Calculated properties

We ran HSE06 ΔSCF on a Si atom (bonded to 1 H at 1.50 Å and 3 O at 1.61 to 1.63 Å; bonded to the added H; 1.1 Å into the amorphous SiO2 from the interface) at interstitial H (charge -1; 0.5 Å into the amorphous SiO2 from the interface) in a stack of m-HfO₂(001) on a-SiO₂ (remark: atoms' shifts narrowly missed their lab check; one small model of the interface; the frozen core made Si's shifts 12% too large in test molecules) and found that its ΔE_B(Si 2p) referenced to the average line position inside the a-SiO₂ layer without the defect is -0.97 eV.
We ran PBEsol ΔSCF on HSE06 geometries on a Si atom (bonded to 3 O at 1.61 to 1.63 Å and 1 Si at 2.49 Å; 1.4 Å from the defect's centre; 4.6 Å into the amorphous SiO2 from the interface) at an O vacancy (charge 0; 3.9 Å into the amorphous SiO2 from the interface) in a stack of 4H-SiC(11-20) with an overlayer of SiO₂ (remark: atoms' shifts narrowly missed their lab check; one small model of the interface; the frozen core made Si's shifts 12% too large in test molecules) and found that its XPS binding-energy shift of Si 2p from the same atom's defect-free value is -0.50 eV, its initial-state component of the Si 2p CLS vs. the same atom in the defect-free cell is 0.04 eV and its screening part of the defect-induced Si 2p core-level shift (same atom, with vs. without the defect) is -0.54 eV.
When a Si atom (bonded to 3 O at 1.61 to 1.62 Å and 1 N at 1.73 Å; 2.1 Å from the defect's centre; 1.7 Å into the amorphous SiO2 from the interface) at an N dangling bond (backed by two Si) with added F (charge 0; 2.1 Å into the amorphous SiO2 from the interface) in a stack of (001) silicon with a nitrided SiO₂ dielectric is calculated with r²SCAN ΔSCF on HSE06 geometries (remark: atoms' shifts narrowly missed their lab check; one small model of the interface; the frozen core made Si's shifts 12% too large in test molecules), the XPS binding-energy shift of Si 2p from the same atom's defect-free value is 0.20 eV.
We ran PBEsol ΔSCF on HSE06 geometries on a Si atom (bonded to 1 H at 1.48 Å and 3 O at 1.62 to 1.63 Å; 2.6 Å from the defect's centre; 2.3 Å into the amorphous SiO2 from the interface at the Ga face (0001) of GaN) at an O vacancy (charge +2; 2.5 Å into the amorphous SiO2 from the interface at the Ga face (0001) of GaN) in a stack of SiO₂ on polar-face GaN (remark: atoms' shifts narrowly missed their lab check; one small model of the interface; a bond of the stack has broken; this charge may be bound only by the small cell; the frozen core made Si's shifts 12% too large in test molecules) and found that its XPS binding-energy shift of Si 2p from the same atom's defect-free value is 0.29 eV, its initial-state component of the Si 2p CLS vs. the same atom in the defect-free cell is 0.46 eV and its screening part of the defect-induced Si 2p core-level shift (same atom, with vs. without the defect) is -0.17 eV.
When a Si atom (bonded to 3 Si at 2.30 to 2.34 Å and 1 Ge at 2.37 Å; 4.1 Å from the defect's centre; 6.0 Å into the Si0.75Ge0.25 from the Si0.75Ge0.25/SiO2 interface at the channel's upper face) at C on Si's site with added H (charge -1; 3.0 Å into the Si0.75Ge0.25 from the Si0.75Ge0.25/SiO2 interface at the channel's upper face) in a stack of HfO₂/SiO₂ dielectric stack on the (001) surface of Si₀.₇₅Ge₀.₂₅ constrained in plane to the Si lattice constant is calculated with HSE06 ΔSCF (remark: atoms' shifts narrowly missed their lab check; one small model of the interface; the alloy is an ordered stand-in; the frozen core made Si's shifts 12% too large in test molecules), the XPS binding-energy shift of Si 2p from the same atom's defect-free value is -0.58 eV.
We ran PBEsol ΔSCF on HSE06 geometries on a Si atom (bonded to 3 O at 1.63 to 1.65 Å and 1 Si at 2.47 Å; 1.4 Å from the defect's centre; 5.9 Å into the amorphous SiO2 from the other interface) at an O vacancy (charge 0; 5.6 Å into the amorphous SiO2 from the interface) in a stack of SiO2 on Si0.75Ge0.25(001) strained to Si (remark: atoms' shifts narrowly missed their lab check; one small model of the interface; the alloy is an ordered stand-in; the frozen core made Si's shifts 12% too large in test molecules) and found that its XPS binding-energy shift of Si 2p from the same atom's defect-free value is -0.54 eV, its initial-state component of the Si 2p CLS vs. the same atom in the defect-free cell is -0.04 eV and its screening part of the defect-induced Si 2p core-level shift (same atom, with vs. without the defect) is -0.50 eV.
We ran HSE06 ΔSCF on a Si atom (bonded to 1 H at 1.51 Å, 1 O at 1.66 Å and 2 Si at 2.32 to 2.35 Å; bonded to the added H; 1.1 Å into the Si from the interface) at a regular Si-Si bond with added 2 H (charge +2; 0.6 Å into the Si from the interface) in a stack of Si4O5N2 on Si(001) (remark: atoms' shifts narrowly missed their lab check; one small model of the interface; the frozen core made Si's shifts 12% too large in test molecules) and found that its XPS binding-energy shift of Si 2p from the same atom's defect-free value is 1.00 eV.